Simulation summary

39R-silicon carbide in R3m, +3% biaxial strain in the (11-20) plane, other dimensions held by EDIP (force field) => energy difference ΔE with respect to the unstrained lattice 31.97 meV atom⁻¹, average in-plane normal stress (+ tensile, − compressive) 15.88 GPa
germanium selenide, 2D sheet, -1.5% biaxial strain in its plane by PBEsol => energy difference ΔE with respect to the unstrained lattice 4.820 meV atom⁻¹, mean in-plane 2D stress (positive = tensile) -1.198 N/m
monoclinic Al2Ga4InYN8 in Pm, +1.2% uniaxial strain along [100] by PET-MAD-S 1.6 (machine-learned potential) => energy difference ΔE with respect to the unstrained lattice 1.218 meV atom⁻¹, uniaxial tensile stress (negative in compression) 2.675 GPa
GeSi9 in I-4, -2.4% biaxial strain in the (001) plane by MACE-MPA-0 (machine-learned potential) => energy difference ΔE with respect to the unstrained lattice 9.478 meV atom⁻¹, average in-plane normal stress (+ tensile, − compressive) -3.086 GPa
SnC in P63mc, +4.5% shear strain between [1-100] and [11-20] by PET-OMat-S (machine-learned potential) => energy difference ΔE with respect to the unstrained lattice 9.212 meV atom⁻¹, shearing stress (τ) 3.978 GPa
orthorhombic potassium niobate in Amm2, +3% shear strain between [001] and [010] by PBE => energy difference ΔE with respect to the unstrained lattice 0.502 meV atom⁻¹, shearing stress (τ) 0.398 GPa
hexagonal ordered W0.25Mo0.75Se2 in P-6m2, +0.5% uniaxial strain along [1-100] by GFN1-xTB (tight binding) => energy difference ΔE with respect to the unstrained lattice 0.202 meV atom⁻¹, uniaxial tensile stress (negative in compression) 0.653 GPa
orthorhombic Al6PAs3Sb2 in Pmm2, +2.4% uniaxial strain along [010] by LDA => energy difference ΔE with respect to the unstrained lattice 4.018 meV atom⁻¹, uniaxial tensile stress (negative in compression) 2.248 GPa
hexagonal Nb5N6 in P63/mcm, +1% biaxial strain in the (11-20) plane by r2SCAN => energy difference ΔE with respect to the unstrained lattice 3.755 meV atom⁻¹, average in-plane normal stress (+ tensile, − compressive) 5.591 GPa
InGa3As4 in P-43m, +2.4% biaxial strain in the (001) plane, other dimensions held by LDA (remark: doubtful: it includes the strain energy of another functional's geometry) => energy difference ΔE with respect to the unstrained lattice 17.95 meV atom⁻¹
cubic potassium magnesium hydride in Pm-3m, +0.75% biaxial strain in the (001) plane by PBEsol => energy difference ΔE with respect to the unstrained lattice 0.172 meV atom⁻¹, average in-plane normal stress (+ tensile, − compressive) 0.602 GPa
monoclinic ordered CdS0.1Se0.9 in Cm, +4.5% shear strain between [010] and [100] by SevenNet-0 (machine-learned potential) => energy difference ΔE with respect to the unstrained lattice 2.791 meV atom⁻¹, shearing stress (τ) 0.667 GPa
Y2Sc3Al2N7 in R3m, +1% biaxial strain in the (0001) plane, other dimensions held by PET-MAD-S 1.6+D3(BJ) (machine-learned potential) => energy difference ΔE with respect to the unstrained lattice 3.483 meV atom⁻¹, average in-plane normal stress (+ tensile, − compressive) 4.824 GPa
Ni8Ge3Si5 in Pm, -2.25% biaxial strain in the (001) plane by r2SCAN (remark: doubtful) => energy difference ΔE with respect to the unstrained lattice 12.66 meV atom⁻¹
K10N3I in P-6m2, +3.6% uniaxial strain along [0001] by CHGNet 0.3.0+D3(BJ) (machine-learned potential) => energy difference ΔE with respect to the unstrained lattice 2.877 meV atom⁻¹, uniaxial tensile stress (negative in compression) 0.735 GPa
MnZn2Te3 in Cm, +0.8% uniaxial strain along [100] by PET-OMat-S (machine-learned potential) => energy difference ΔE with respect to the unstrained lattice 0.273 meV atom⁻¹, uniaxial tensile stress (negative in compression) 0.357 GPa
orthorhombic ordered BaFe2S1.5Se1.5 in Amm2, +1.5% shear strain between [010] and [001] by SevenNet-l3i5 (machine-learned potential) => energy difference ΔE with respect to the unstrained lattice 0.111 meV atom⁻¹, shearing stress (τ) 0.113 GPa
orthorhombic ordered Sn0.125Ge0.875 in Pmm2, -1.6% biaxial strain in the (001) plane by GFN1-xTB (tight binding) => energy difference ΔE with respect to the unstrained lattice 4.963 meV atom⁻¹, average in-plane normal stress (+ tensile, − compressive) -1.895 GPa
monoclinic ordered In0.5GaAl0.5O3 in Cm, +2% biaxial strain in the (010) plane by PBE => energy difference ΔE with respect to the unstrained lattice 7.688 meV atom⁻¹, average in-plane normal stress (+ tensile, − compressive) 5.439 GPa
CrAl5 in P6322, +1.5% biaxial strain in the (0001) plane by MACE-MPA-0 (machine-learned potential) => energy difference ΔE with respect to the unstrained lattice 3.558 meV atom⁻¹, average in-plane normal stress (+ tensile, − compressive) 2.490 GPa
trigonal Ni2Zr3CoSi3 in P3m1, -3% biaxial strain in the (0001) plane by PET-MAD-S 1.6 (machine-learned potential) => energy difference ΔE with respect to the unstrained lattice 15.00 meV atom⁻¹, average in-plane normal stress (+ tensile, − compressive) -5.134 GPa
α-quartz silica, -2.4% biaxial strain in the (0001) plane by Vashishta (force field) => energy difference ΔE with respect to the unstrained lattice 3.507 meV atom⁻¹, average in-plane normal stress (+ tensile, − compressive) -1.924 GPa
hexagonal AuScSi in P-6m2, -0.5% biaxial strain in the (0001) plane by r2SCAN => energy difference ΔE with respect to the unstrained lattice 0.915 meV atom⁻¹, average in-plane normal stress (+ tensile, − compressive) -1.628 GPa
hexagonal ordered Sn1.5Ge1.5N4 in P-6, +3% biaxial strain in the (0001) plane by PBE => energy difference ΔE with respect to the unstrained lattice 19.78 meV atom⁻¹, average in-plane normal stress (+ tensile, − compressive) 7.340 GPa